Calculated properties

compound & space group & functional & result \\
\hline
TaGdB$_4$ & P6/mmm, #191 & r²SCAN & cell volume per atom 11 A^3/atom \\
ScCsO$_2$ & I$\bar{4}$2d, #122 & r²SCAN & ρ 4.21 g cm⁻³; decomposition energy (negative if stable) -19 meV/atom; cohesive energy per atom 5.51 eV/atom \\